First-principles data

With r²SCAN, we obtain for a 2D form of BiOI a hole effective mass m_h* harmonically averaged over directions of 0.492 m_e. With r²SCAN, we obtain for rhombohedral In4ZnP4O in No. 160 (remark: doubtful: the gap is so narrow that the bands may be inverted) a hole effective mass m_h* harmonically averaged over directions of 0.121 m_e. Calculations on tetragonal Cd2TiO4 (cadmium titanium oxide) in No. 95 with PBEsol (remark: doubtful) yield a hole effective mass m_h* harmonically averaged over directions of 1.280 m_e. With rev-vdW-DF2, we obtain for rhombohedral La2Te2S in No. 166 ((0001)-plane biaxial strain: +3%, cell clamped out of plane) a hole effective mass m_h* harmonically averaged over directions of 1.574 m_e, an energy relative to the unstrained structure of 12.73 meV/atom and a mean in-plane stress σ_∥ (positive = tensile) of 1.863 GPa.